First-principles data

Compound; Symmetry; Method; DOS within ~0.2 eV of EF [states/eV per atom]; ⟨vF⟩ [10⁵ m/s]
Zn2AsI; R-3m; DFT-PBE; 0.250; 6.337